[GGA-PBEsol] fcc metallic rhodium, Au substitutional, site fraction 1/27: cell parameter a = 3.791 Å, doped-site bond distance d_avg, averaged over the 12 nearest neighbours = 2.718 Å, relative change in volume per atom = 0.932 %
[GGA-PBEsol] Ag3Zn3Ga2 (Amm2): cell parameter a = 4.642 Å, b lattice parameter = 5.665 Å, c-axis lattice parameter = 9.478 Å
[r²SCAN] TiCu2 (Cmcm): cell parameter a = 7.934 Å, b lattice parameter = 4.526 Å, c-axis lattice parameter = 4.382 Å, mass per unit volume = 7.386 g/cm³, mean distance to the closest neighbouring atom = 2.564 Å, separation of the closest pair of atoms = 2.561 Å
[r²SCAN] Rb2PbCl6 (rubidium hexachloroplumbate(IV)) (Fm-3m): cell parameter a = 10.28 Å [expt.: a = 10.22 Å (K2PtCl6 type (J1_1))]